We ran DD-RSH-CAM on a substitutional In dopant in C (Fd-3m, no. 227) and found that its distance from the In atom to its nearest neighbour, C (charge +1) is 1.89 Å, its displacement of the In atom from the lattice site (charge +1) is 0.02 Å, its distance from the In atom to its nearest neighbour, C (charge 0) is 1.88 Å, its displacement of the In atom from the lattice site (charge 0) is 0.02 Å, its distance from the In atom to its nearest neighbour, C (charge -1) is 1.89 Å and its displacement of the In atom from the lattice site (charge -1) is 0.01 Å.